Calculated properties

BSG (Si₃₀B₈O₇₂, B:Si = 4:15), one H2 molecule, lowest-energy interstitial site of one cell, centre 2.98 Å from the nearest pristine host atom, shortest contact with the host H···O 2.68 Å, static configuration by r²SCAN+rVV10 (remark: the glass is a bond-switching model) => highest harmonic frequency of the guest (host atoms fixed) 4360 cm⁻¹, rigid-host harmonic frequency ω of guest mode 2 (in descending order of frequency) 260 cm⁻¹, 3rd highest harmonic frequency of the guest (host atoms fixed) 250 cm⁻¹, 4th highest guest harmonic frequency in the frozen-host approximation 150 cm⁻¹, 5th highest guest harmonic frequency in the frozen-host approximation 120 cm⁻¹
porous organosilicate glass (SiCOH) with two methyl groups to three Si (modelled as Si27C18O45H54), one H2 molecule, at one cell's lowest site, centred 3.04 Å from the nearest atom of the undisturbed glass, closest contact H to O 2.78 Å, at rest by r²SCAN+rVV10 (remark: the glass is a bond-switching model) => highest harmonic frequency of the guest (host atoms fixed) 4350 cm⁻¹, rigid-host harmonic frequency ω of guest mode 2 (in descending order of frequency) 280 cm⁻¹, 3rd highest harmonic frequency of the guest (host atoms fixed) 180 cm⁻¹, 4th highest guest harmonic frequency in the frozen-host approximation 160 cm⁻¹
amorphous silicon oxycarbide with 9% C and no H (modelled as Si42C10O64), one CO2 molecule, at one cell's bottleneck, in a ring of 10 Si, 1 C and 9 O atoms, centred 2.43 Å from the nearest atom of the undisturbed glass, closest contact C to O 2.52 Å, at the transition state by r²SCAN+rVV10 (remark: the glass is a bond-switching model; for the intact gas, which may also react with the glass) => highest harmonic frequency of the guest (host atoms fixed) 2410 cm⁻¹, rigid-host harmonic frequency ω of guest mode 2 (in descending order of frequency) 1350 cm⁻¹, 3rd highest harmonic frequency of the guest (host atoms fixed) 640 cm⁻¹, 4th highest guest harmonic frequency in the frozen-host approximation 630 cm⁻¹, 5th highest guest harmonic frequency in the frozen-host approximation 300 cm⁻¹, 6th highest guest harmonic frequency in the frozen-host approximation 160 cm⁻¹
OSG network (SiCOH) of composition Si₃₂C₁₆O₄₈H₃₂ whose bridging units are 25% CH₂, one H2O molecule, at the TS, bottleneck of one cell, d(center–nearest atom) = 1.75 Å in the unperturbed host, guest–host d_min = 1.89 Å for H···O by r²SCAN+rVV10 (remark: the glass is a bond-switching model) => highest harmonic frequency of the guest (host atoms fixed) 3800 cm⁻¹, rigid-host harmonic frequency ω of guest mode 2 (in descending order of frequency) 3680 cm⁻¹, 3rd highest harmonic frequency of the guest (host atoms fixed) 1640 cm⁻¹, 4th highest guest harmonic frequency in the frozen-host approximation 520 cm⁻¹, 5th highest guest harmonic frequency in the frozen-host approximation 340 cm⁻¹, 6th highest guest harmonic frequency in the frozen-host approximation 250 cm⁻¹
7 at.% F-doped silica glass (SiOF) modeled as Si₃₆F₈O₆₈, one H2O molecule, lowest-energy interstitial site of one cell, centre 2.64 Å from the nearest pristine host atom, shortest contact with the host H···O 1.91 Å, static configuration by r²SCAN+rVV10 (remark: the glass is a bond-switching model) => highest harmonic frequency of the guest (host atoms fixed) 3830 cm⁻¹, rigid-host harmonic frequency ω of guest mode 2 (in descending order of frequency) 3710 cm⁻¹, 3rd highest harmonic frequency of the guest (host atoms fixed) 1610 cm⁻¹, 4th highest guest harmonic frequency in the frozen-host approximation 540 cm⁻¹, 5th highest guest harmonic frequency in the frozen-host approximation 390 cm⁻¹, 6th highest guest harmonic frequency in the frozen-host approximation 370 cm⁻¹
hydrogenated amorphous silicon carbonitride (SiCN:H) with 21% H (modelled as Si46N32C26H28), one H2O molecule, at one cell's lowest site, centred 2.14 Å from the nearest atom of the undisturbed glass, closest contact H to N 2.00 Å, at rest by r²SCAN+rVV10 (remark: the glass is a bond-switching model; for the intact gas, which may also react with the glass) => 7th highest guest harmonic frequency in the frozen-host approximation 150 cm⁻¹, 8th highest guest harmonic frequency in the frozen-host approximation 120 cm⁻¹, 9th highest guest harmonic frequency in the frozen-host approximation 70 cm⁻¹
densified a-SiO₂, one NO molecule, guest at the saddle point in one glass model's migration bottleneck, inside a ring with 7 Si and 7 O members, centred 1.9 Å from the nearest atom before gas insertion, tightest contact N to O 2.23 Å by r²SCAN+rVV10 (remark: the glass is a bond-switching model; the search can miss sites where the gas takes an electron or reacts; a lower path may be missing) => highest harmonic frequency of the guest (host atoms fixed) 1940 cm⁻¹, rigid-host harmonic frequency ω of guest mode 2 (in descending order of frequency) 370 cm⁻¹, 3rd highest harmonic frequency of the guest (host atoms fixed) 310 cm⁻¹, 4th highest guest harmonic frequency in the frozen-host approximation 280 cm⁻¹, 5th highest guest harmonic frequency in the frozen-host approximation 200 cm⁻¹
methylated silica glass (SiCOH) with three Si atoms per methyl group (simulation cell Si₃₀C₁₀O₅₅H₃₀), one Cl2 molecule, lowest-energy interstitial site of one cell, centre 2.81 Å from the nearest pristine host atom, shortest contact with the host Cl···H 2.78 Å, static configuration by r²SCAN+rVV10 (remark: the glass is a bond-switching model) => highest harmonic frequency of the guest (host atoms fixed) 530 cm⁻¹, rigid-host harmonic frequency ω of guest mode 2 (in descending order of frequency) 110 cm⁻¹, 3rd highest harmonic frequency of the guest (host atoms fixed) 80 cm⁻¹, 4th highest guest harmonic frequency in the frozen-host approximation 50 cm⁻¹, 5th highest guest harmonic frequency in the frozen-host approximation 30 cm⁻¹, 6th highest guest harmonic frequency in the frozen-host approximation 20 cm⁻¹
non-crystalline SiOCN with 11 atom % H (represented by Si₄₀O₄₀N₁₈C₁₀H₁₄), one HCl molecule, lowest-energy interstitial site of one cell, centre 2.77 Å from the nearest pristine host atom, shortest contact with the host H···O 1.99 Å, static configuration by r²SCAN+rVV10 (remark: the glass is a bond-switching model; for the intact gas, which may also react with the glass) => highest harmonic frequency of the guest (host atoms fixed) 2700 cm⁻¹, rigid-host harmonic frequency ω of guest mode 2 (in descending order of frequency) 470 cm⁻¹, 3rd highest harmonic frequency of the guest (host atoms fixed) 350 cm⁻¹, 4th highest guest harmonic frequency in the frozen-host approximation 80 cm⁻¹, 5th highest guest harmonic frequency in the frozen-host approximation 70 cm⁻¹, 6th highest guest harmonic frequency in the frozen-host approximation 50 cm⁻¹
amorphous SiBCN with 8% H (modelled as Si28B24N54C8H10), one He atom, at one cell's lowest site, centred 2.6 Å from the nearest atom of the undisturbed glass, closest contact He to H 2.60 Å, at rest by r²SCAN+rVV10 (remark: the glass is a bond-switching model) => highest harmonic frequency of the guest (host atoms fixed) 160 cm⁻¹, rigid-host harmonic frequency ω of guest mode 2 (in descending order of frequency) 90 cm⁻¹, 3rd highest harmonic frequency of the guest (host atoms fixed) 70 cm⁻¹
borophosphosilicate glass (BPSG) with 3 B and 2 P atoms per 14 Si atoms (Si₂₈B₆P₄O₇₅ cell), one HCl molecule, at the TS, bottleneck of one cell, d(center–nearest atom) = 1.49 Å in the unperturbed host, guest–host d_min = 1.97 Å for H···O by r²SCAN+rVV10 (remark: the glass is a bond-switching model; for the intact gas, which may also react with the glass; the gas reacts beyond the saddle) => highest harmonic frequency of the guest (host atoms fixed) 2690 cm⁻¹, rigid-host harmonic frequency ω of guest mode 2 (in descending order of frequency) 550 cm⁻¹, 3rd highest harmonic frequency of the guest (host atoms fixed) 290 cm⁻¹, 4th highest guest harmonic frequency in the frozen-host approximation 260 cm⁻¹, 5th highest guest harmonic frequency in the frozen-host approximation 140 cm⁻¹
non-crystalline HfSiO₄, one H2 molecule, transition state at the bottleneck of one cell, in a ring of 2 Hf, 4 Si and 6 O atoms, centered 1.89 Å from the nearest atom of the unperturbed glass, shortest contact H–O 2.26 Å by r²SCAN+rVV10 (remark: a learned potential made the glass) => highest harmonic frequency of the guest (host atoms fixed) 4470 cm⁻¹, rigid-host harmonic frequency ω of guest mode 2 (in descending order of frequency) 890 cm⁻¹, 3rd highest harmonic frequency of the guest (host atoms fixed) 540 cm⁻¹, 4th highest guest harmonic frequency in the frozen-host approximation 410 cm⁻¹, 5th highest guest harmonic frequency in the frozen-host approximation 380 cm⁻¹
non-crystalline Si₄O₅N₂, one CH4 molecule, lowest-energy interstitial site of one cell, centre 2.53 Å from the nearest pristine host atom, shortest contact with the host H···O 2.20 Å, static configuration by r²SCAN+rVV10 (remark: a learned potential made the glass) => 7th highest guest harmonic frequency in the frozen-host approximation 1330 cm⁻¹, 8th highest guest harmonic frequency in the frozen-host approximation 1320 cm⁻¹, 9th highest guest harmonic frequency in the frozen-host approximation 1310 cm⁻¹, 10th highest guest harmonic frequency in the frozen-host approximation 370 cm⁻¹, 11th highest guest harmonic frequency in the frozen-host approximation 310 cm⁻¹, 12th highest guest harmonic frequency in the frozen-host approximation 280 cm⁻¹
a-Si:H (10% H, H₁₂Si₁₀₈ cell), one H2O molecule, at rest in the lowest-energy site of one cell, centered 2.54 Å from the nearest atom of the pristine glass, shortest H–H contact 1.83 Å by r²SCAN+rVV10 (remark: a learned potential made the glass; for the intact gas, which may also react with the glass) => 7th highest guest harmonic frequency in the frozen-host approximation 290 cm⁻¹, 8th highest guest harmonic frequency in the frozen-host approximation 160 cm⁻¹, 9th highest guest harmonic frequency in the frozen-host approximation 140 cm⁻¹
Si₃₂P₄O₇₄ model of phosphosilicate glass with one phosphorus atom per eight silicon atoms, one HF molecule, transition state at the bottleneck of one cell, in a ring of 7 Si, 2 P and 9 O atoms, centered 2.3 Å from the nearest atom of the unperturbed glass, shortest contact H–O 1.70 Å by r²SCAN+rVV10 (remark: the glass is a bond-switching model) => highest harmonic frequency of the guest (host atoms fixed) 3670 cm⁻¹, rigid-host harmonic frequency ω of guest mode 2 (in descending order of frequency) 700 cm⁻¹, 3rd highest harmonic frequency of the guest (host atoms fixed) 580 cm⁻¹, 4th highest guest harmonic frequency in the frozen-host approximation 260 cm⁻¹, 5th highest guest harmonic frequency in the frozen-host approximation 110 cm⁻¹
non-crystalline Y₂O₃, one H2O molecule, lowest-energy interstitial site of one cell, centre 2.17 Å from the nearest pristine host atom, shortest contact with the host H···O 1.32 Å, static configuration by r²SCAN+rVV10 (remark: a learned potential made the glass; for the intact gas, which may also react with the glass) => highest harmonic frequency of the guest (host atoms fixed) 3200 cm⁻¹, rigid-host harmonic frequency ω of guest mode 2 (in descending order of frequency) 1590 cm⁻¹, 3rd highest harmonic frequency of the guest (host atoms fixed) 1510 cm⁻¹, 4th highest guest harmonic frequency in the frozen-host approximation 1260 cm⁻¹, 5th highest guest harmonic frequency in the frozen-host approximation 1050 cm⁻¹, 6th highest guest harmonic frequency in the frozen-host approximation 900 cm⁻¹
non-crystalline ZrO₂, one H2O molecule, lowest-energy interstitial site of one cell, centre 2.12 Å from the nearest pristine host atom, shortest contact with the host H···O 1.31 Å, static configuration by r²SCAN+rVV10 (remark: a learned potential made the glass; bonds of the glass change; for the intact gas, which may also react with the glass) => highest harmonic frequency of the guest (host atoms fixed) 3370 cm⁻¹, rigid-host harmonic frequency ω of guest mode 2 (in descending order of frequency) 1660 cm⁻¹, 3rd highest harmonic frequency of the guest (host atoms fixed) 1360 cm⁻¹, 4th highest guest harmonic frequency in the frozen-host approximation 1330 cm⁻¹, 5th highest guest harmonic frequency in the frozen-host approximation 1020 cm⁻¹, 6th highest guest harmonic frequency in the frozen-host approximation 760 cm⁻¹
non-crystalline Al₃O₃N, one He atom, transition state at the bottleneck of one cell, in a ring of 4 Al, 1 N and 3 O atoms, centered 0.97 Å from the nearest atom of the unperturbed glass, shortest contact He–O 1.87 Å by r²SCAN+rVV10 (remark: a learned potential made the glass; bonds of the glass change) => highest harmonic frequency of the guest (host atoms fixed) 1020 cm⁻¹, rigid-host harmonic frequency ω of guest mode 2 (in descending order of frequency) 280 cm⁻¹
a-C:H network whose H atomic fraction is 36% (represented by C₉₆H₅₄), one H2O molecule, at rest in the lowest-energy site of one cell, centered 2.55 Å from the nearest atom of the pristine glass, shortest H–H contact 2.18 Å by r²SCAN+rVV10 (remark: the glass is a bond-switching model; for the intact gas, which may also react with the glass) => highest harmonic frequency of the guest (host atoms fixed) 3760 cm⁻¹, rigid-host harmonic frequency ω of guest mode 2 (in descending order of frequency) 3670 cm⁻¹, 3rd highest harmonic frequency of the guest (host atoms fixed) 1610 cm⁻¹, 4th highest guest harmonic frequency in the frozen-host approximation 410 cm⁻¹, 5th highest guest harmonic frequency in the frozen-host approximation 360 cm⁻¹, 6th highest guest harmonic frequency in the frozen-host approximation 240 cm⁻¹
amorphous sp²-BN, one H2 molecule, guest at the saddle point in one glass model's migration bottleneck, inside a ring with 7 B and 7 N members, centred 2 Å from the nearest atom before gas insertion, tightest contact H to N 1.93 Å by r²SCAN+rVV10 (remark: the glass is a bond-switching model; for the intact gas, which may also react with the glass) => highest harmonic frequency of the guest (host atoms fixed) 4420 cm⁻¹, rigid-host harmonic frequency ω of guest mode 2 (in descending order of frequency) 1090 cm⁻¹, 3rd highest harmonic frequency of the guest (host atoms fixed) 760 cm⁻¹, 4th highest guest harmonic frequency in the frozen-host approximation 680 cm⁻¹, 5th highest guest harmonic frequency in the frozen-host approximation 360 cm⁻¹
non-crystalline TiO₂, one H2O molecule, lowest-energy interstitial site of one cell, centre 2.18 Å from the nearest pristine host atom, shortest contact with the host H···O 1.60 Å, static configuration by r²SCAN+rVV10 (remark: a learned potential made the glass; for the intact gas, which may also react with the glass) => highest harmonic frequency of the guest (host atoms fixed) 3240 cm⁻¹, rigid-host harmonic frequency ω of guest mode 2 (in descending order of frequency) 3150 cm⁻¹, 3rd highest harmonic frequency of the guest (host atoms fixed) 1630 cm⁻¹, 4th highest guest harmonic frequency in the frozen-host approximation 810 cm⁻¹, 5th highest guest harmonic frequency in the frozen-host approximation 790 cm⁻¹, 6th highest guest harmonic frequency in the frozen-host approximation 650 cm⁻¹
amorphous Si₄₄O₆₆ (SiOₓ, x = 1.5), one H2O molecule, lowest-energy interstitial site of one cell, centre 2.77 Å from the nearest pristine host atom, shortest contact with the host H···O 1.92 Å, static configuration by r²SCAN+rVV10 (remark: the glass is a bond-switching model) => 7th highest guest harmonic frequency in the frozen-host approximation 190 cm⁻¹, 8th highest guest harmonic frequency in the frozen-host approximation 120 cm⁻¹, 9th highest guest harmonic frequency in the frozen-host approximation 80 cm⁻¹
amorphous SiC:H dielectric whose H atomic fraction is 42% (represented by Si₄₀C₄₄H₆₀), one Ar atom, lowest-energy interstitial site of one cell, centre 2.26 Å from the nearest pristine host atom, shortest contact with the host Ar···H 2.44 Å, static configuration by r²SCAN+rVV10 (remark: the glass is a bond-switching model) => highest harmonic frequency of the guest (host atoms fixed) 170 cm⁻¹, rigid-host harmonic frequency ω of guest mode 2 (in descending order of frequency) 90 cm⁻¹, 3rd highest harmonic frequency of the guest (host atoms fixed) 80 cm⁻¹
amorphous SiO₂ containing one OH for every six silicon atoms (simulated as Si₃₆O₇₅H₆), one H2 molecule, guest at the saddle point in one glass model's migration bottleneck, inside a ring with 11 Si and 11 O members, centred 2.32 Å from the nearest atom before gas insertion, tightest contact H to O 2.25 Å by r²SCAN+rVV10 (remark: the glass is a bond-switching model) => highest harmonic frequency of the guest (host atoms fixed) 4450 cm⁻¹, rigid-host harmonic frequency ω of guest mode 2 (in descending order of frequency) 600 cm⁻¹, 3rd highest harmonic frequency of the guest (host atoms fixed) 380 cm⁻¹, 4th highest guest harmonic frequency in the frozen-host approximation 240 cm⁻¹
a-SiCN:H with 39 at.% H (modeled as Si₃₆N₂₂C₂₈H₅₄), one HCl molecule, at rest in the lowest-energy site of one cell, centered 2.69 Å from the nearest atom of the pristine glass, shortest H–H contact 1.48 Å by r²SCAN+rVV10 (remark: the glass is a bond-switching model; for the intact gas, which may also react with the glass) => highest harmonic frequency of the guest (host atoms fixed) 2450 cm⁻¹, rigid-host harmonic frequency ω of guest mode 2 (in descending order of frequency) 490 cm⁻¹, 3rd highest harmonic frequency of the guest (host atoms fixed) 420 cm⁻¹, 4th highest guest harmonic frequency in the frozen-host approximation 100 cm⁻¹, 5th highest guest harmonic frequency in the frozen-host approximation 50 cm⁻¹, 6th highest guest harmonic frequency in the frozen-host approximation 30 cm⁻¹
amorphous HfO2, one Kr atom, at one cell's lowest site, centred 0.72 Å from the nearest atom of the undisturbed glass, closest contact Kr to O 2.62 Å, at rest by r²SCAN+rVV10 (remark: a learned potential made the glass; bonds of the glass change) => highest harmonic frequency of the guest (host atoms fixed) 180 cm⁻¹, rigid-host harmonic frequency ω of guest mode 2 (in descending order of frequency) 130 cm⁻¹, 3rd highest harmonic frequency of the guest (host atoms fixed) 80 cm⁻¹
non-crystalline Ta₃N₅, one H2O molecule, lowest-energy interstitial site of one cell, centre 2.43 Å from the nearest pristine host atom, shortest contact with the host H···N 1.54 Å, static configuration by r²SCAN+rVV10 (remark: a learned potential made the glass; for the intact gas, which may also react with the glass) => highest harmonic frequency of the guest (host atoms fixed) 3520 cm⁻¹, rigid-host harmonic frequency ω of guest mode 2 (in descending order of frequency) 2430 cm⁻¹, 3rd highest harmonic frequency of the guest (host atoms fixed) 1540 cm⁻¹, 4th highest guest harmonic frequency in the frozen-host approximation 940 cm⁻¹, 5th highest guest harmonic frequency in the frozen-host approximation 800 cm⁻¹, 6th highest guest harmonic frequency in the frozen-host approximation 620 cm⁻¹
amorphous silicon nitride with 20 at.% incorporated H (SiN:H, simulated as Si₄₄N₆₂H₂₆), one H2 molecule, at rest in the lowest-energy site of one cell, centered 2.17 Å from the nearest atom of the pristine glass, shortest H–H contact 2.12 Å by r²SCAN+rVV10 (remark: the glass is a bond-switching model) => highest harmonic frequency of the guest (host atoms fixed) 4300 cm⁻¹, rigid-host harmonic frequency ω of guest mode 2 (in descending order of frequency) 480 cm⁻¹, 3rd highest harmonic frequency of the guest (host atoms fixed) 460 cm⁻¹, 4th highest guest harmonic frequency in the frozen-host approximation 320 cm⁻¹, 5th highest guest harmonic frequency in the frozen-host approximation 220 cm⁻¹, 6th highest guest harmonic frequency in the frozen-host approximation 210 cm⁻¹
non-crystalline Si₂N₂O, one H2 molecule, saddle-point configuration at the bottleneck of a single glass model, ring made of 5 Si and 5 N, centered 2.09 Å from the nearest atom of the undeformed glass, closest gas–glass pair H–O at 2.21 Å by r²SCAN+rVV10 (remark: a learned potential made the glass) => highest harmonic frequency of the guest (host atoms fixed) 4380 cm⁻¹, rigid-host harmonic frequency ω of guest mode 2 (in descending order of frequency) 1030 cm⁻¹, 3rd highest harmonic frequency of the guest (host atoms fixed) 750 cm⁻¹, 4th highest guest harmonic frequency in the frozen-host approximation 690 cm⁻¹, 5th highest guest harmonic frequency in the frozen-host approximation 540 cm⁻¹
amorphous ZrSiO4, one He atom, at one cell's lowest site, centred 2.71 Å from the nearest atom of the undisturbed glass, closest contact He to O 2.72 Å, at rest by r²SCAN+rVV10 (remark: a learned potential made the glass) => highest harmonic frequency of the guest (host atoms fixed) 230 cm⁻¹, rigid-host harmonic frequency ω of guest mode 2 (in descending order of frequency) 230 cm⁻¹, 3rd highest harmonic frequency of the guest (host atoms fixed) 160 cm⁻¹
amorphous Al2O3, one Ne atom, at one cell's bottleneck, in a ring of 4 Al and 4 O atoms, centred 1.62 Å from the nearest atom of the undisturbed glass, closest contact Ne to O 2.19 Å, at the transition state by r²SCAN+rVV10 (remark: a learned potential made the glass; bonds of the glass change) => highest harmonic frequency of the guest (host atoms fixed) 470 cm⁻¹, rigid-host harmonic frequency ω of guest mode 2 (in descending order of frequency) 290 cm⁻¹
silicon-rich hydrogenated amorphous silicon nitride (SiN:H) with 13% H (modelled as Si52N56H16), one H2O molecule, at one cell's lowest site, centred 2.38 Å from the nearest atom of the undisturbed glass, closest contact H to N 2.06 Å, at rest by r²SCAN+rVV10 (remark: the glass is a bond-switching model; for the intact gas, which may also react with the glass) => highest harmonic frequency of the guest (host atoms fixed) 3780 cm⁻¹, rigid-host harmonic frequency ω of guest mode 2 (in descending order of frequency) 3550 cm⁻¹, 3rd highest harmonic frequency of the guest (host atoms fixed) 1600 cm⁻¹, 4th highest guest harmonic frequency in the frozen-host approximation 610 cm⁻¹, 5th highest guest harmonic frequency in the frozen-host approximation 340 cm⁻¹, 6th highest guest harmonic frequency in the frozen-host approximation 230 cm⁻¹